Simulation summary

Formula; Symmetry; Case; Theory; Remark; Result
calcium vanadium oxide CaVO3; -; (100)-oriented slab, thickness of about 8 Å, with substitution of the outermost O by S; HSE06; doubtful; work function φ 5.70 eV
ordered Sc0.5In0.5N; P-4m2; neutral Sc vacancy (VSc), 32-atom supercell, referenced to the pure elements; SevenNet-0 (machine-learned potential); -; E_f 9.49 eV
TiP2O6F2; P-3; -; rVV10; doubtful; electron band mass 2.42 m0
ordered CdS0.75Se0.25; Pm; neutral Cd vacancy (VCd) (site 4 of 4), 32-atom supercell, referenced to the pure elements; LDA; -; E_f 3.76 eV
Ca-Mg-Ir compound CaMg2Ir; Cmcm; Pb-on-Mg substitution (PbMg), site fraction 1/16; HSE06; -; density of states N(E) averaged over approximately EF ± 0.4 eV 0.374 states/eV per atom
ordered AgSe0.5S1.5; Cc; -; TPSS; -; electron band mass 0.43 m0
titanium tantalum silicide Ti3Ta3Si4; C2; In-on-Si substitution (InSi) (site 3 of 3), site fraction 1/12; r2SCAN; -; substitutional energy 2.67 eV
GaB5P6; P1; Hg-on-B substitution (HgB) (site 3 of 5), site fraction 1/10; PBEsol; doubtful: it relaxed to a cell whose proportions differ from the given one's by over 8%; density of states N(E) averaged over approximately EF ± 0.4 eV 0.074 states/eV per atom
Ta2Se; P4/nmm; Ru substituting for Ta (13-fold site), 1 in 16; HSE06; doubtful: it includes the strain energy of another functional's geometry; substitutional energy 0.36 eV
Sc5Pd2As; Fmmm; neutral As vacancy, 32-atom cell; r2SCAN; -; density of states N(E) averaged over approximately EF ± 0.4 eV 0.876 states/eV per atom
V-Mo compound VMo2; C2/m; (001) face, 17.4 Å slab; HSE06; -; calculated band gap Eg 0.00 eV
lithium barium bismuth chloride LiBaBiCl6; P312; -; PBEsol; -; "a-axis length 6.772 Å; unit-cell edge length c 6.602 Å; density ρ 3.584 g/cm3; average distance from each atom to its closest neighbor 2.636 Å; mean nearest-neighbour (NN) distance of chlorine for a coordination number of 3 2.774 Å"
Nb-Pt-Pd compound NbPtPd4; Cmmm; (100) face, 7.8 Å slab; HSE06; -; density of states N(E) averaged over approximately EF ± 0.2 eV 0.382 states/eV per atom
MgZn4Se4Te; Cm; (010) face, 8.2 Å slab; HISS; -; calculated band gap Eg 3.36 eV
Zr-Ni-Al compound ZrNi5Al4; P4/mmm; neutral Ni vacancy (VNi) (site 2 of 3), periodic cell with 40 atoms; r2SCAN; -; maximum displacement of a host atom from its unrelaxed position 0.096 Å
InAl5As5Sb; Cm; neutral As vacancy (VAs) (site 1 of 5), 36-atom supercell, referenced to the pure elements; r2SCAN+rVV10; doubtful; E_f 4.16 eV
nickel silicide Ni5Si; P-62m; -; r2SCAN; -; "a-axis length 4.243 Å; unit-cell edge length c 3.998 Å; density ρ 8.568 g/cm3; average distance from each atom to its closest neighbor 2.444 Å; smallest interatomic separation 2.439 Å"
Ta-Rh-Ni compound TaRh2Ni; P4/mmm; neutral Rh antisite on the Ni site (RhNi), periodic cell with 32 atoms; r2SCAN; -; "average outward displacement of the defect's nearest neighbors 0.023 Å; maximum displacement of a host atom from its unrelaxed position 0.032 Å"
MgCu2SiSe4; Pmn21; Ag substituting for Si, 1 in 4; MACE-MPA-0 (machine-learned potential); -; substitutional energy 1.92 eV
V-Rh compound VRh3; Pm-3m; Mo-on-Rh substitution (Mo(Rh)), site fraction 1/24; PBEsol; -; density of states N(E) averaged over approximately EF ± 0.4 eV 0.768 states/eV per atom
Ho-Tl compound HoTl3; Pm-3m; (111) face, 5.4 Å slab; PBEsol; doubtful; "density of states N(E) averaged over approximately EF ± 0.2 eV 2.369 states/eV per atom; DOS spin polarization near EF -70.99 %"
tetragonal WO3; P4/ncc; Co-on-W substitution (CoW), site fraction 1/8; r2SCAN+rVV10; -; substitutional energy 9.08 eV
diamond cubic Si; Fd-3m; (311) surface, 9.8 Å film, hydrogen-capped; HISS; -; CBM depth below vacuum 3.36 eV
ordered FeSi1.25Ge0.75; C2; -; TPSSh; -; V/N 14.9 Å^3/atom